Simulation summary

1. Sc2Pd3ZnSi4 [P-4m2]: DFT (PBEsol) bulk elastic modulus 140 GPa
2. ordered ZnS0.5Se0.5 [R3m]: Stillinger-Weber (force field) total energy with respect to the Cm structure 1.43 meV/atom
3. Zr2CrMnCo2 [Cmcm], biaxially strained by +3% in the (100) plane, cell otherwise fixed: DFT (PBEsol) (remark: doubtful) net magnetic moment μ 0.12 Bohr magnetons per atom
4. Ge2SnC2 [C2/m]: r2SCAN meta-GGA lattice constant a 13.77 Å, b 3.029 Å, c lattice constant 7.818 Å, volumetric mass density 6.436 g cm⁻³, average nearest-neighbour interatomic distance 1.883 Å, angle β between the conventional lattice vectors a and c 114.3 deg
5. cadmium bromide, isolated sheet, in-plane uniaxial ε = +2%, ⊥ shortest lattice translation, other dimensions kept constant: DFT-LDA lowest q = 0 optical phonon frequency ν_opt (minus sign if imaginary) 79.49 cm⁻¹
6. InGa2BSb4 [R3m]: AM05 D(E) averaged from about 0.2 eV below to about 0.2 eV above E_F 0.064 states/eV per atom
7. Zr5Cd2C3 [R-3m]: r2SCAN meta-GGA theoretical band gap E_g 0.00 eV
8. Sr2PtNi3 [R-3m]: r2SCAN meta-GGA formation energy -0.22 eV per atom
9. GaAl2PAs2 [Imm2], biaxial ε_∥ = -3%, (100) plane: PET-OMat-S+D3(BJ) (machine-learned potential) strain energy per atom 19.05 meV/atom, avg. in-plane stress (+ = tension) -4.734 GPa
10. CH3F2NOS [P-1], 1 GPa: DD-r2SCANH theoretical smallest direct gap 9.670 eV
11. Ba4Bi2Se [I4/mmm]: HSE06 hybrid DFT volume per atom 47.1 Å³/atom
12. AgCu3 [P4/nmm]: r2SCAN meta-GGA (remark: doubtful: two programs disagree under PBEsol) refractive index at 193 nm 1.050
13. Cd2Hg4Se3Te3 [P3m1]: MS-B86bl formation energy -0.29 eV per atom
14. MnRuRhGe [F-43m]: DFT (PBEsol) lowest q = 0 optical phonon frequency ν_opt (minus sign if imaginary) 192.0 cm⁻¹
15. MgLa2CoO6 [R-3], +0.8% [0001] uniaxial strain: r2SCAN meta-GGA D(E) averaged from about 0.2 eV below to about 0.2 eV above E_F 0.566 states/eV per atom, spin polarization near E_F -100 %, largest atomic spin magnetic moment 0.747 μ_B
16. C17Fe5PtO16 [P-1]: HISS theoretical band gap E_g 2.79 eV